Relaxed structures from a DFT study of Al substituting for Ni at the coincidence interface of Pnma NiSi(010) with two sheets of graphene

They can include metastable forms and reference structures, such as a clean host or a free molecule. Learned potentials proposed many of the starting structures, and made any amorphous part.

A periodic cell (AlC84Ni64Si65), relaxed in r2SCAN+rVV10 with the first 58 atoms held:
214
Lattice="5.0979 5.5565 0 -10.1958 11.1131 0 0.3987 -1.5391 21.9629" pbc="T T T"
C 0.135 -0.316 16.065
C -0.919 0.656 16.063
C 1.834 1.535 16.065
C -0.594 2.065 16.065
C 0.781 2.507 16.068
C -3.021 2.595 16.069
C -1.647 3.036 16.068
C 3.533 3.387 16.069
C 1.106 3.917 16.067
C -1.322 4.446 16.077
C 2.48 4.359 16.07
C 0.053 4.889 16.073
C -3.749 4.976 16.093
C -2.375 5.417 16.093
C 2.805 5.77 16.07
C -4.802 5.947 16.101
C 0.378 6.3 16.075
C 1.752 6.742 16.068
C -2.049 6.828 16.102
C -0.675 7.27 16.094
C -4.477 7.357 16.11
C -3.103 7.799 16.105
C -6.905 7.886 16.104
C -5.531 8.328 16.111
C -0.35 8.68 16.095
C -7.959 8.858 16.09
C 1.024 9.122 16.084
C -2.778 9.209 16.11
C -5.206 9.739 16.106
C -1.403 9.651 16.106
C -3.831 10.181 16.111
C -7.634 10.268 16.077
C -6.26 10.71 16.086
C -1.078 11.061 16.106
C -8.687 11.239 16.065
C -3.506 11.59 16.111
C -2.132 12.033 16.112
C -5.935 12.12 16.08
C -4.56 12.562 16.097
C -6.988 13.09 16.068
C -4.235 13.972 16.084
C -5.289 14.943 16.072
Si -0.189 -0.457 19.531
Si -2.741 3.088 19.543
Si 2.358 3.109 19.535
Si -5.304 5.098 19.546
Si -0.199 5.089 19.543
Si -2.754 8.647 19.548
Si -7.851 8.66 19.534
Si -5.306 10.656 19.54
Ni 0.627 1.664 19.604
Ni -1.927 6.532 19.612
Ni 3.173 6.527 19.611
Ni -4.482 7.213 19.619
Ni 0.625 7.204 19.621
Ni -7.029 12.102 19.615
Ni -1.935 12.096 19.614
Ni -4.481 12.772 19.607
Si -3.159 4.687 0.841
Si -5.726 6.564 0.83
Si -3.18 10.245 0.826
Si -8.288 10.28 0.846
Si -5.74 12.138 0.833
Si -0.614 1.01 0.854
Ni -2.295 2.506 0.879
Ni 0.25 3.206 0.883
Si 1.931 4.721 0.855
Si -0.606 6.549 0.852
Ni -7.413 8.076 0.871
Ni -2.296 8.055 0.862
Ni 0.257 8.742 0.873
Ni -4.86 8.753 0.866
Ni -7.415 13.64 0.887
Ni -4.865 14.329 0.868
Si -1.332 3.768 2.543
Ni -4.76 5.275 2.497
Ni 0.346 5.286 2.54
Ni -2.205 5.954 2.511
Ni 2.896 5.979 2.545
Si -3.903 7.447 2.482
Si 1.214 7.472 2.529
Si -1.348 9.339 2.496
Si -6.475 9.38 2.491
Ni -9.873 10.874 2.541
Ni -4.782 10.866 2.495
Ni -2.234 11.529 2.477
Ni -7.334 11.553 2.522
Si -3.927 13.045 2.502
Si -6.462 14.918 2.532
Si 1.179 1.948 2.554
Si -5.742 6.563 4.12
Ni -2.316 8.044 4.121
Ni -7.422 8.085 4.11
Ni -4.87 8.745 4.106
Si -3.185 10.231 4.111
Ni -2.288 2.506 4.214
Ni 0.254 3.2 4.242
Si -3.155 4.671 4.166
Si 1.946 4.733 4.241
Si -0.612 6.549 4.187
Ni 0.248 8.734 4.169
Si -8.298 10.295 4.202
Si -5.734 12.157 4.158
Ni -7.415 13.658 4.202
Ni -4.869 14.338 4.17
Si -0.615 1 4.256
Ni -2.251 11.515 5.729
Ni -4.792 5.264 5.761
Ni -2.243 5.96 5.802
Si -3.947 7.445 5.771
Si -1.403 9.326 5.783
Si -6.434 9.364 5.753
Ni -4.77 10.864 5.772
Ni -7.305 11.573 5.829
Si -3.899 13.059 5.815
Si -1.351 3.773 5.928
Si 3.762 3.777 5.911
Ni 0.339 5.289 5.856
Si 1.237 7.503 5.87
Ni -9.874 10.886 5.934
Si 1.197 1.966 5.96
Ni 2.884 5.988 5.967
Si -5.866 6.461 7.388
Si -0.669 6.634 7.416
Ni -7.381 8.097 7.363
Ni -2.415 8.064 7.394
Ni -4.884 8.687 7.432
Ni 0.201 8.804 7.395
Si -3.204 10.214 7.388
Si -8.166 10.215 7.452
Si -5.664 12.147 7.48
Ni -4.784 14.297 7.491
Ni 2.81 2.541 7.589
Ni 0.231 3.171 7.644
Si -3.267 4.833 7.566
Si -0.717 0.954 7.736
Ni -2.317 2.605 7.665
Si 1.886 4.785 7.674
Ni -5.075 5.177 9.012
Ni -9.671 10.742 9.014
Ni -7.158 11.401 9.037
Ni 0.221 5.42 9.083
Ni -2.214 6.243 9.091
Si -4.139 7.317 9.135
Si 1.106 7.468 9.121
Ni -4.598 10.874 9.051
Si -1.502 4.057 9.176
Si 3.709 4.145 9.18
Si -6.333 9.368 9.222
Si -3.526 12.968 9.231
Si 1.299 1.686 9.266
Si -1.149 8.506 9.349
Ni -6.389 7.196 9.546
Ni -5.661 13.221 9.541
Si -2.28 10.697 9.598
Al 1.446 3.859 10.264
C 0.308 -0.475 12.735
C 0.632 0.934 12.739
C -1.797 1.466 12.738
C -0.424 1.905 12.738
C -0.106 3.314 12.743
C -2.528 3.847 12.745
C 1.277 3.759 12.726
C -1.155 4.29 12.749
C 4.032 4.641 12.746
C 1.604 5.179 12.75
C 2.98 5.615 12.747
C 2.247 7.994 12.743
C -8.834 9.665 12.739
C -7.461 10.107 12.746
C -7.135 11.516 12.745
C -5.762 11.959 12.745
C -5.435 13.369 12.741
C -4.06 13.813 12.748
C 2.008 1.373 12.752
C 2.339 2.78 12.758
C 3.709 3.228 12.755
C -3.58 4.819 12.754
C -0.827 5.7 12.756
C 0.546 6.146 12.758
C -3.254 6.227 12.761
C -1.88 6.67 12.761
C -5.679 6.755 12.775
C -4.306 7.198 12.771
C 0.872 7.553 12.755
C -6.733 7.727 12.767
C -1.555 8.079 12.771
C -0.181 8.523 12.766
C -3.981 8.607 12.77
C -6.407 9.136 12.759
C -2.608 9.05 12.781
C -5.034 9.579 12.763
C 0.144 9.933 12.764
C -2.283 10.46 12.783
C -0.908 10.904 12.781
C -4.708 10.989 12.761
C -3.336 11.433 12.779
C -3.009 12.841 12.768
Si -0.927 2.231 21.147
Si -3.483 5.94 21.14
Si 1.62 5.941 21.148
Si -6.046 7.804 21.147
Si -0.932 7.794 21.145
Si -3.493 11.512 21.145
Si -6.038 13.36 21.15
Si 1.607 0.406 21.15
Ni -4.37 3.76 21.151
Ni 0.732 3.761 21.154
Ni -1.817 4.416 21.161
Ni 3.286 4.427 21.157
Ni -9.473 9.331 21.152
Ni -4.384 9.327 21.154
Ni -6.93 9.989 21.152
Ni -1.831 9.981 21.155

A periodic cell (AlC84Ni64Si65), relaxed in r2SCAN+rVV10 with the first 58 atoms held:
214
Lattice="5.0979 5.5565 0 -10.1958 11.1131 0 0.3987 -1.5391 21.9629" pbc="T T T"
C 0.135 -0.316 16.065
C -0.919 0.656 16.063
C 1.834 1.535 16.065
C -0.594 2.065 16.065
C 0.781 2.507 16.068
C -3.021 2.595 16.069
C -1.647 3.036 16.068
C 3.533 3.387 16.069
C 1.106 3.917 16.067
C -1.322 4.446 16.077
C 2.48 4.359 16.07
C 0.053 4.889 16.073
C -3.749 4.976 16.093
C -2.375 5.417 16.093
C 2.805 5.77 16.07
C -4.802 5.947 16.101
C 0.378 6.3 16.075
C 1.752 6.742 16.068
C -2.049 6.828 16.102
C -0.675 7.27 16.094
C -4.477 7.357 16.11
C -3.103 7.799 16.105
C -6.905 7.886 16.104
C -5.531 8.328 16.111
C -0.35 8.68 16.095
C -7.959 8.858 16.09
C 1.024 9.122 16.084
C -2.778 9.209 16.11
C -5.206 9.739 16.106
C -1.403 9.651 16.106
C -3.831 10.181 16.111
C -7.634 10.268 16.077
C -6.26 10.71 16.086
C -1.078 11.061 16.106
C -8.687 11.239 16.065
C -3.506 11.59 16.111
C -2.132 12.033 16.112
C -5.935 12.12 16.08
C -4.56 12.562 16.097
C -6.988 13.09 16.068
C -4.235 13.972 16.084
C -5.289 14.943 16.072
Si -0.189 -0.457 19.531
Si -2.741 3.088 19.543
Si 2.358 3.109 19.535
Si -5.304 5.098 19.546
Si -0.199 5.089 19.543
Si -2.754 8.647 19.548
Si -7.851 8.66 19.534
Si -5.306 10.656 19.54
Ni 0.627 1.664 19.604
Ni -1.927 6.532 19.612
Ni 3.173 6.527 19.611
Ni -4.482 7.213 19.619
Ni 0.625 7.204 19.621
Ni -7.029 12.102 19.615
Ni -1.935 12.096 19.614
Ni -4.481 12.772 19.607
Si -0.609 1.013 0.849
Si -3.171 4.69 0.839
Si -5.725 6.559 0.836
Si -0.614 6.551 0.849
Si -3.173 10.25 0.831
Si -8.268 10.272 0.843
Si -5.723 12.135 0.832
Ni -2.298 2.506 0.876
Ni 0.252 3.204 0.886
Si 1.929 4.711 0.851
Ni -7.404 8.073 0.872
Ni -2.303 8.057 0.86
Ni 0.249 8.745 0.873
Ni -4.857 8.752 0.86
Ni -7.401 13.635 0.878
Ni -4.849 14.324 0.869
Si 1.202 1.937 2.539
Si -1.345 3.781 2.529
Ni -4.771 5.282 2.513
Ni 0.338 5.287 2.54
Ni -2.22 5.962 2.503
Ni 2.894 5.977 2.522
Si -3.909 7.46 2.493
Si 1.199 7.468 2.519
Si -1.363 9.333 2.507
Si -6.456 9.361 2.508
Ni -9.852 10.865 2.523
Ni -4.768 10.858 2.495
Ni -7.307 11.544 2.517
Ni -2.225 11.525 2.503
Si -3.903 13.043 2.51
Si -6.438 14.915 2.517
Ni -4.862 8.739 4.146
Si -3.192 10.234 4.144
Si -0.612 1.01 4.197
Ni -2.303 2.51 4.178
Ni 0.255 3.201 4.208
Si -3.172 4.686 4.168
Si 1.963 4.705 4.194
Si -5.737 6.561 4.154
Si -0.64 6.562 4.174
Ni -2.333 8.048 4.154
Ni -7.405 8.088 4.155
Ni 0.23 8.739 4.157
Si -8.259 10.287 4.197
Si -5.696 12.129 4.176
Ni -7.375 13.641 4.177
Ni -4.841 14.326 4.168
Si 1.262 1.933 5.845
Ni -4.805 5.247 5.779
Ni 0.337 5.28 5.785
Ni -2.264 5.959 5.837
Si 1.217 7.495 5.843
Si -1.394 9.291 5.845
Si -6.393 9.366 5.812
Ni -2.26 11.506 5.764
Si -1.405 3.793 5.883
Si 3.781 3.777 5.89
Ni 2.889 5.993 5.868
Si -3.938 7.48 5.859
Ni -9.851 10.873 5.854
Ni -4.748 10.862 5.854
Ni -7.268 11.566 5.854
Si -3.902 13.065 5.852
Ni 0.28 3.217 7.382
Si -5.846 6.508 7.364
Si -0.65 6.512 7.408
Ni -7.393 8.144 7.373
Si -0.628 1.08 7.507
Si 1.921 4.76 7.545
Ni -2.351 7.983 7.53
Ni 0.211 8.712 7.459
Si -3.148 10.174 7.468
Si -8.225 10.277 7.501
Si -5.671 12.158 7.529
Ni -4.808 14.334 7.51
Ni -2.351 2.63 7.615
Ni 2.828 2.577 7.603
Si -3.269 4.78 7.569
Ni -4.849 8.668 7.624
Ni -5.062 5.182 8.949
Ni 0.409 -0.232 9.004
Ni 0.211 5.188 9.004
Ni 2.898 6.162 9.084
Ni -4.588 10.935 9.083
Ni -7.286 11.555 9.076
Si 1.141 1.892 9.189
Si 3.696 4.063 9.164
Si -3.907 7.096 9.166
Si 0.963 7.322 9.192
Si -6.424 9.514 9.18
Si -3.452 13.029 9.277
Si -0.935 3.206 9.383
Si -1.096 8.742 9.411
Ni -6.242 7.318 9.465
Si -2.229 10.854 9.624
Ni -5.6 13.23 9.599
Al -1.69 6.288 9.83
C 0.145 -0.315 12.701
C 0.469 1.094 12.713
C 1.843 1.537 12.705
C -1.958 1.624 12.736
C -0.583 2.065 12.735
C 2.167 2.948 12.706
C 3.541 3.391 12.696
C 1.115 3.919 12.729
C 3.868 4.8 12.705
C 1.441 5.328 12.735
C 2.815 5.771 12.721
C -6.57 9.298 12.748
C -8.998 9.827 12.706
C -7.623 10.269 12.717
C -4.871 11.15 12.746
C -7.3 11.678 12.704
C -5.924 12.12 12.705
C -5.599 13.531 12.69
C -4.224 13.975 12.717
C -0.259 3.475 12.75
C -2.687 4.005 12.775
C -1.312 4.445 12.776
C -3.74 4.978 12.795
C -0.986 5.856 12.781
C 0.39 6.3 12.766
C -3.418 6.387 12.811
C -2.043 6.831 12.804
C -5.842 6.917 12.794
C -4.469 7.359 12.804
C 0.712 7.71 12.774
C -6.895 7.889 12.769
C -1.717 8.242 12.815
C 2.087 8.152 12.759
C -0.341 8.682 12.801
C -4.143 8.768 12.793
C -2.77 9.211 12.811
C -5.196 9.74 12.761
C -0.017 10.092 12.8
C -2.444 10.622 12.8
C -1.069 11.064 12.808
C -3.498 11.594 12.775
C -3.172 13.003 12.757
Si -0.927 2.23 21.147
Si -3.486 5.938 21.138
Si 1.617 5.94 21.148
Si -6.043 7.804 21.144
Si -0.935 7.795 21.144
Si -3.489 11.51 21.144
Si -6.032 13.36 21.147
Si 1.61 0.405 21.15
Ni -4.371 3.758 21.152
Ni 0.731 3.761 21.154
Ni -1.82 4.416 21.16
Ni 3.285 4.426 21.162
Ni -9.468 9.331 21.152
Ni -4.379 9.326 21.152
Ni -6.924 9.988 21.152
Ni -1.827 9.98 21.153

A periodic cell (AlC84Ni64Si65), relaxed in r2SCAN+rVV10 with the first 58 atoms held:
214
Lattice="5.0979 5.5565 0 -10.1958 11.1131 0 0.3987 -1.5391 21.9629" pbc="T T T"
C 0.135 -0.316 16.065
C -0.919 0.656 16.063
C 1.834 1.535 16.065
C -0.594 2.065 16.065
C 0.781 2.507 16.068
C -3.021 2.595 16.069
C -1.647 3.036 16.068
C 3.533 3.387 16.069
C 1.106 3.917 16.067
C -1.322 4.446 16.077
C 2.48 4.359 16.07
C 0.053 4.889 16.073
C -3.749 4.976 16.093
C -2.375 5.417 16.093
C 2.805 5.77 16.07
C -4.802 5.947 16.101
C 0.378 6.3 16.075
C 1.752 6.742 16.068
C -2.049 6.828 16.102
C -0.675 7.27 16.094
C -4.477 7.357 16.11
C -3.103 7.799 16.105
C -6.905 7.886 16.104
C -5.531 8.328 16.111
C -0.35 8.68 16.095
C -7.959 8.858 16.09
C 1.024 9.122 16.084
C -2.778 9.209 16.11
C -5.206 9.739 16.106
C -1.403 9.651 16.106
C -3.831 10.181 16.111
C -7.634 10.268 16.077
C -6.26 10.71 16.086
C -1.078 11.061 16.106
C -8.687 11.239 16.065
C -3.506 11.59 16.111
C -2.132 12.033 16.112
C -5.935 12.12 16.08
C -4.56 12.562 16.097
C -6.988 13.09 16.068
C -4.235 13.972 16.084
C -5.289 14.943 16.072
Si -0.189 -0.457 19.531
Si -2.741 3.088 19.543
Si 2.358 3.109 19.535
Si -5.304 5.098 19.546
Si -0.199 5.089 19.543
Si -2.754 8.647 19.548
Si -7.851 8.66 19.534
Si -5.306 10.656 19.54
Ni 0.627 1.664 19.604
Ni -1.927 6.532 19.612
Ni 3.173 6.527 19.611
Ni -4.482 7.213 19.619
Ni 0.625 7.204 19.621
Ni -7.029 12.102 19.615
Ni -1.935 12.096 19.614
Ni -4.481 12.772 19.607
Si -0.616 1.016 0.846
Si -3.165 4.692 0.84
Si 1.925 4.718 0.842
Si -5.72 6.558 0.831
Si -0.615 6.551 0.847
Si -3.169 10.244 0.824
Si -8.274 10.264 0.836
Si -5.726 12.135 0.829
Ni -2.301 2.508 0.871
Ni 0.248 3.208 0.871
Ni -7.402 8.069 0.85
Ni -2.3 8.055 0.86
Ni -4.855 8.749 0.869
Ni 0.251 8.745 0.872
Ni -7.408 13.636 0.866
Ni -4.854 14.322 0.876
Si 1.19 1.945 2.525
Si -1.342 3.776 2.526
Ni -4.768 5.277 2.508
Ni 0.337 5.289 2.532
Ni -2.213 5.959 2.511
Ni 2.888 5.986 2.524
Si -3.905 7.453 2.494
Si 1.2 7.472 2.52
Si -1.357 9.327 2.508
Si -6.46 9.353 2.501
Ni -9.863 10.873 2.525
Ni -4.764 10.851 2.485
Ni -7.323 11.542 2.496
Ni -2.216 11.521 2.487
Si -3.888 13.033 2.493
Si -6.469 14.929 2.502
Ni -4.859 8.736 4.134
Si -3.169 10.23 4.138
Si -5.739 12.133 4.117
Ni -4.863 14.345 4.105
Si -0.62 1.029 4.194
Ni -2.3 2.515 4.196
Ni 0.253 3.208 4.207
Si -3.155 4.683 4.167
Si 1.941 4.729 4.205
Si -5.744 6.552 4.155
Si -0.627 6.55 4.189
Ni -2.327 8.039 4.154
Ni -7.403 8.086 4.165
Ni 0.242 8.733 4.16
Si -8.254 10.28 4.182
Ni -7.406 13.656 4.168
Si -3.976 13.023 5.702
Ni -4.772 5.228 5.761
Ni 0.337 5.28 5.841
Ni -2.244 5.955 5.84
Si -3.958 7.449 5.842
Si -1.396 9.297 5.822
Si -6.421 9.387 5.81
Ni -9.864 10.887 5.812
Ni -4.757 10.853 5.774
Ni -2.263 11.515 5.808
Ni -7.273 11.583 5.819
Si 1.23 1.961 5.893
Si -1.356 3.773 5.901
Si 3.772 3.788 5.853
Ni 2.887 5.992 5.893
Si 1.214 7.501 5.861
Si -5.788 6.299 7.436
Si -3.226 10.171 7.446
Ni -4.772 14.346 7.395
Si 1.933 4.683 7.542
Si -0.623 6.578 7.462
Ni -2.376 8.032 7.472
Ni 0.207 8.777 7.452
Si -8.275 10.403 7.486
Si -5.6 12.125 7.49
Si -0.611 1.014 7.563
Ni 2.877 2.525 7.566
Ni -2.319 2.582 7.6
Ni 0.271 3.166 7.584
Si -3.235 4.783 7.606
Al -7.543 8.003 7.577
Ni -4.938 8.617 7.563
Ni 0.366 5.323 9.027
Ni 2.86 6.039 9.038
Ni 0.424 -0.273 9.091
Si -1.376 3.96 9.135
Ni -4.991 5.156 9.128
Ni -2.121 6.145 9.13
Ni -4.55 10.943 9.136
Ni -7.167 11.475 9.085
Si 1.276 1.806 9.16
Si 3.696 4.003 9.202
Si -4.024 7.258 9.187
Si 1.099 7.46 9.201
Si -1.102 8.475 9.434
Ni -6.308 7.313 9.473
Si -6.21 9.51 9.534
Ni -5.473 13.231 9.48
Si -2.186 10.701 9.556
Si -3.4 12.807 9.961
C 0.155 -0.349 12.746
C 0.48 1.06 12.727
C 1.855 1.502 12.743
C -1.948 1.589 12.705
C -0.573 2.031 12.708
C 2.179 2.912 12.729
C -0.249 3.441 12.708
C 1.126 3.883 12.71
C -2.676 3.97 12.73
C -1.302 4.413 12.722
C 3.878 4.765 12.734
C 1.45 5.293 12.708
C 2.825 5.736 12.709
C -0.977 5.822 12.736
C 0.397 6.264 12.724
C 0.722 7.674 12.738
C 2.097 8.117 12.72
C 3.553 3.356 12.751
C -3.729 4.942 12.761
C -3.404 6.351 12.781
C -2.03 6.792 12.766
C -5.83 6.882 12.842
C -4.456 7.323 12.817
C -1.705 8.203 12.788
C -0.33 8.646 12.772
C -4.131 8.732 12.828
C -2.757 9.174 12.823
C -6.559 9.262 12.84
C -5.184 9.705 12.838
C -8.988 9.793 12.792
C -0.006 10.056 12.784
C -7.613 10.235 12.804
C -2.433 10.584 12.842
C -1.057 11.028 12.827
C -4.861 11.115 12.841
C -7.288 11.644 12.778
C -5.913 12.086 12.803
C -5.589 13.498 12.794
C -4.217 13.943 12.831
C -6.881 7.854 12.864
C -3.487 11.555 12.861
C -3.161 12.968 12.854
Si 1.607 0.401 21.143
Si -0.931 2.233 21.143
Si -3.485 5.94 21.14
Si 1.616 5.94 21.146
Si -6.038 7.806 21.139
Si -0.932 7.794 21.143
Ni -6.926 9.988 21.15
Ni -1.826 9.98 21.147
Si -3.492 11.508 21.141
Si -6.031 13.362 21.145
Ni -4.369 3.759 21.152
Ni 0.728 3.761 21.152
Ni -1.819 4.417 21.155
Ni 3.284 4.429 21.152
Ni -9.47 9.329 21.157
Ni -4.378 9.325 21.154

A slab (AlC84Ni64Si65), relaxed in r2SCAN+rVV10 with the first 58 atoms held:
214
Lattice="5.0979 5.5565 0 -10.1958 11.1131 0 0 0 31.92" pbc="T T F"
C -0.594 2.065 9.863
C 0.781 2.507 9.867
C -1.647 3.036 9.866
C 1.106 3.917 9.866
C -1.322 4.446 9.875
C 2.48 4.359 9.868
C 0.053 4.889 9.871
C -3.749 4.976 9.891
C -2.375 5.417 9.891
C 2.805 5.77 9.868
C -4.802 5.947 9.9
C 4.179 6.213 9.862
C 0.378 6.3 9.873
C 1.752 6.742 9.866
C -2.049 6.828 9.9
C -0.675 7.27 9.892
C -4.477 7.357 9.908
C -3.103 7.799 9.903
C -6.905 7.886 9.902
C 2.077 8.152 9.867
C -5.531 8.328 9.909
C -0.35 8.68 9.893
C -7.959 8.858 9.888
C 1.024 9.122 9.882
C -2.778 9.209 9.908
C -5.206 9.739 9.904
C -1.403 9.651 9.904
C -3.831 10.181 9.909
C -7.634 10.268 9.876
C -6.26 10.71 9.884
C -1.078 11.061 9.904
C -8.687 11.239 9.863
C -3.506 11.59 9.909
C -2.132 12.033 9.91
C -5.935 12.12 9.878
C -8.362 12.648 9.864
C -4.56 12.562 9.895
C -6.988 13.09 9.866
C -4.235 13.972 9.882
C -6.663 14.5 9.867
C -5.289 14.943 9.87
C -4.963 16.354 9.863
Si -2.741 3.088 13.341
Si 2.358 3.109 13.333
Si -0.199 5.089 13.341
Si -2.754 8.647 13.346
Si -7.851 8.66 13.332
Si -5.306 10.656 13.338
Si -0.206 10.655 13.345
Si -5.287 16.213 13.329
Ni 0.627 1.664 13.402
Ni -1.927 6.532 13.411
Ni 3.173 6.527 13.409
Ni -4.482 7.213 13.417
Ni 0.625 7.204 13.419
Ni -7.029 12.102 13.413
Ni -1.935 12.096 13.412
Ni -4.481 12.772 13.406
C 0.394 1.028 6.505
C -0.66 2.002 6.505
C 2.093 2.881 6.505
C -0.335 3.41 6.506
C -2.762 3.939 6.512
C 1.039 3.854 6.505
C -1.388 4.383 6.51
C 3.792 4.733 6.505
C -3.816 4.912 6.518
C 1.365 5.262 6.506
C 2.739 5.706 6.505
C -1.063 5.791 6.512
C 0.311 6.235 6.51
C -3.49 6.32 6.52
C -5.918 6.85 6.523
C -2.116 6.764 6.518
C 3.064 7.114 6.505
C -4.544 7.293 6.523
C 0.636 7.643 6.512
C -6.972 7.823 6.521
C 2.01 8.087 6.51
C -1.791 8.173 6.52
C -0.417 8.617 6.518
C -4.219 8.702 6.523
C -2.845 9.146 6.523
C -6.646 9.231 6.519
C -5.272 9.675 6.521
C -0.092 10.025 6.52
C -7.7 10.204 6.513
C -2.519 10.554 6.523
C -1.145 10.998 6.523
C -4.947 11.083 6.519
C -3.573 11.527 6.521
C -7.375 11.612 6.51
C -6.001 12.056 6.513
C -8.428 12.585 6.506
C -3.248 12.935 6.519
C -5.675 13.465 6.511
C -4.301 13.908 6.514
C -6.729 14.438 6.506
C -3.976 15.317 6.511
C -5.03 16.29 6.506
Si -0.928 2.232 14.948
Si -3.486 5.944 14.944
Si -6.044 7.804 14.945
Si -0.936 7.796 14.945
Si -3.49 11.513 14.946
Si -6.035 13.363 14.947
Ni 0.731 3.763 14.957
Ni -1.822 4.417 14.961
Ni 3.284 4.428 14.961
Si 1.619 5.944 14.951
Ni -4.38 9.328 14.954
Ni 0.727 9.318 14.953
Ni -6.928 9.989 14.957
Ni -1.831 9.981 14.955
Si -8.586 11.522 14.952
Ni -4.371 14.89 14.954
Ni 0.649 1.665 16.65
Si -2.77 3.154 16.609
Si 2.329 3.178 16.619
Si -0.218 5.012 16.616
Ni -1.903 6.523 16.63
Ni 3.202 6.529 16.646
Ni -4.462 7.212 16.634
Ni 0.646 7.205 16.638
Si -7.877 8.736 16.613
Si -2.779 8.713 16.6
Si -5.33 10.594 16.603
Si -0.232 10.578 16.602
Ni -7.002 12.102 16.647
Ni -1.909 12.095 16.636
Ni -4.457 12.784 16.636
Si -5.312 16.141 16.621
Si -0.942 2.244 18.302
Ni 0.74 3.753 18.306
Ni -1.82 4.422 18.279
Ni 3.291 4.44 18.303
Si -3.513 5.918 18.268
Si 1.601 5.934 18.293
Si -6.066 7.823 18.28
Si -0.964 7.798 18.276
Ni -4.374 9.322 18.269
Ni 0.725 9.301 18.276
Ni -6.919 10.007 18.289
Ni -1.83 9.986 18.271
Si -8.597 11.519 18.313
Si -3.509 11.505 18.28
Si -6.048 13.379 18.297
Ni -4.361 14.889 18.304
Si -2.777 3.153 19.943
Ni -1.93 6.512 19.921
Ni -4.47 7.2 19.916
Ni 0.631 7.204 19.932
Si -2.791 8.696 19.915
Si -5.314 10.598 19.941
Si -0.245 10.572 19.931
Ni -1.917 12.102 19.926
Ni -4.45 12.789 19.945
Ni 0.654 1.664 19.989
Si 2.348 3.18 19.983
Si -0.234 5.021 19.953
Ni 3.2 6.533 19.958
Si -7.868 8.749 19.971
Ni -6.988 12.114 19.968
Si -5.309 16.147 19.986
Ni 0.734 3.755 21.604
Ni -1.853 4.427 21.599
Si -3.553 5.926 21.615
Si 1.605 5.967 21.619
Si -6.023 7.825 21.576
Si -0.999 7.772 21.596
Ni -4.363 9.32 21.595
Ni 0.703 9.277 21.577
Ni -6.888 10.024 21.627
Ni -1.872 9.969 21.552
Si -3.515 11.539 21.638
Si -0.982 2.259 21.65
Ni 3.283 4.455 21.657
Si -8.557 11.539 21.671
Si -5.987 13.356 21.666
Ni -4.352 14.903 21.653
Si -0.23 5.04 23.228
Ni -1.977 6.496 23.242
Ni 0.596 7.232 23.226
Si -0.389 10.465 23.191
Ni -1.903 12.139 23.153
Ni 0.644 1.686 23.298
Si 2.344 3.156 23.316
Ni -4.485 7.131 23.345
Si -7.829 8.706 23.286
Si -2.791 8.662 23.253
Si -5.246 10.573 23.292
Ni -6.918 12.123 23.344
Si -5.357 16.22 23.305
Si -2.847 3.266 23.374
Ni 3.137 6.637 23.352
Ni -4.417 12.739 23.405
Ni 0.762 3.776 24.794
Ni 3.238 4.555 24.793
Ni 0.445 9.197 24.814
Ni -4.279 14.952 24.766
Si -0.994 2.421 24.908
Ni -1.709 4.613 24.899
Si -3.613 5.701 24.929
Ni -4.223 9.376 24.915
Ni -6.854 10.016 24.851
Si -8.587 11.473 24.889
Si 1.452 5.924 24.989
Si -6.051 7.947 24.969
Si -6.071 13.648 24.989
Si -3.044 11.5 25.134
Si -0.748 7.014 25.189
Ni -0.766 11.321 25.277
Si -1.837 9.269 25.406
Al -5.358 11.527 25.9
